Calculated properties

Within MS-PBEl, Ni3PtCo2 (R-3m) is found to have a net magnetization of 1.05 μB per atom.
Within HSE, Al2CoIr (P4/mmm) (+3% biaxial strain in the (001) plane, other dimensions held) is found to have a density of electronic states g(E) within roughly 0.2 eV on either side of the Fermi level of 0.213 states/eV per atom, a spin polarization P close to the Fermi level of -2.99 % and a maximum spin magnetic moment on a single atom of 1.242 Bohr magnetons.
Pb3InAg4Ba2 (P-4m2) was studied in HSE, where its density of electronic states g(E) within roughly 0.2 eV on either side of the Fermi level equals 0.453 states/eV per atom.
ordered AlAs0.8Sb0.2 (Imm2) was studied in r²SCAN, where its electron effective mass m* equals 0.32 m_0.
InAg6Mg5 (Immm) was studied in r²SCAN, where its elastic Debye temperature θD equals 256.2 K.
IrCo3Ru (R3m) was studied in GGA-PBEsol (remark: doubtful), where its net magnetization equals 0.75 μB per atom.
NiCuPt10 (P2/m) was studied in PET-OMat-S (machine-learned potential) (remark: without LO-TO splitting), where its top zone-centre optical mode equals 196 cm-1.
AlSF (P21/m) was studied in HSE06+D3(BJ), where its theoretical direct band gap equals 5.349 eV.
Within PBEsol+DMFT, CrNi12Sn3 (P4/mmm) is found to have a largest screened d-shell local moment in the paramagnetic phase of 2.175 Bohr magnetons and a max. d-shell μ_inst of 2.855 Bohr magnetons.
A freestanding sheet of InBr3 was studied in WC, where its ionisation energy equals 7.33 eV.
CuSrOF (P4/nmm) was studied in GGA-PBEsol, where its lowest optical phonon frequency at Γ (imaginary shown as negative) equals -262.4 cm-1.
KHBr2 (I4/mcm) (+3% shear strain between [001] and [100]) was studied in GGA-PBEsol, where its electron effective mass m* equals 0.34 m_0.